When Si: the Si(001) surface with 1 As, 2 P and 2 H added, structure 926c9c is calculated with PBEsol, the energy from the start is -1.27 eV.